First-principles data

the Au(001)/HfO2(001) (baddeleyite type) interface was studied in r²SCAN+rVV10, where its film–substrate separation equals 2.05 angstrom.
α-SnWO4(010) grown on cubic Si(110) was studied in r²SCAN+rVV10, where its work of separation per unit area equals 0.841 J/m², its closest atomic contact across the interface equals 2.66 angstrom and its dipole-induced potential shift at the interface equals -0.311 eV.